Calculated properties

Q: What does r2SCAN give for LiInGe in P6$_3$mc?
A: The energy of formation is -0.27 eV/atom.

Task: estimate the r2SCAN result for NbSn2 in Fddd.
Answer: bulk modulus 104 GPa

Q: What does PBE give for Ti$_2$Fe$_3$Zn$_2$ in P6/mmm?
A: The energy of formation is -0.11 eV/atom.

Q: What does r²SCAN+D4 give for C$_2$N$_2$S$_2$ in P2$_1$2$_1$2?
A: The net moment is 0.00 μB/atom.

Q: What does r2SCAN give for La$_3$FeGe$_5$ in C2/m?
A: The density is 6.60 g/cm³, the energy above competing phases is 114 meV/atom, the cohesive energy is 4.63 eV/atom and the states at Fermi level is 0.40 per eV per atom.

Q: What does r2SCAN give for SrMnCoGe$_2$ in P4/nmm?
A: The net moment is 0.00 μB/atom.

Task: estimate the GW (G0W0@r²SCAN) result for OsSi3P3H in Cmc21 (start: r²SCAN).
Answer: computed band gap 2.25 eV

Task: estimate the the learned potential PET-OMat, at its own relaxed structure and not DFT's result for TbRh₃Ge₄ in C2/m, #12.
Answer: volume in a learned potential, at its own relaxed structure 17.62 Å³ per atom, formation energy in a learned potential, at its own relaxed structures -0.582 eV per atom and energy above rivals in a learned potential, at its own relaxed structures 114 meV per atom

Task: estimate the r²SCAN+rVV10 result for Ca$_2$LaBr$_6$ in P2$_1$/m.
Answer: volume 33.0 Å³/atom

Q: What does r²SCANh give for NaV2O4 in Pnma?
A: The density is 4.52 g/cm³.

Task: estimate the r²SCAN+rVV10 result for TlInSi$_2$Se$_6$ in P1.
Answer: energy of formation -0.58 eV/atom

Task: estimate the r²SCAN+rVV10 with independent particles and HSE06's gap, where absorption reaches 1 per μm result for Ag2GeTe3 in Cc (gap: HSE06, wavelength: 589, thickness: 500).
Answer: photon energy at which absorption reaches 1 per μm 0.51 eV

Q: What does r²SCAN+U give for Ba$_2$UVO$_6$ in Fm$\bar{3}$m (remark: the magnetic order is undecided)?
A: The largest atomic moment is 1.51 μB, the magnetisation is 0.24 T and the lead of parallel spins over the best other order is 0.0 meV per magnetic atom.

Q: What does LDA give for SrTa$_2$O$_6$ in P4/mmm (compare: structure)?
A: The computed band gap in LDA is 2.10 eV.
Experiment gives SrTa2O6 (orthorhombic, Pnma) a band gap of 4.4 eV.

Q: What does r2SCAN give for MgVO$_3$ in Cmcm?
A: The largest atomic moment is 0.71 μB, the magnetisation is 0.00 T and the lead of parallel spins over the best other order is -1 meV per magnetic atom.

Q: What does PBE give for Rb$_2$AlCrO$_4$ in C2?
A: The computed least direct gap is 0.27 eV.